1. triclinic Si4Se3S (P1, No. 1): hybrid DFT (HSE06) (remark: doubtful: it includes the strain energy of another functional's geometry) energy relative to the composition-weighted average of SiSe and SiS in their Cmc21 forms 2.729 meV per atom